Computed values

- (20-1)-oriented Cd2InBi5 surface (Cm): RPBE (remark: relaxed again to a volume 9% larger than its try's) RPBE Ead(COOH) 0.27 eV, E_ads(CO) − E_ads(COOH) (RPBE) -0.28 eV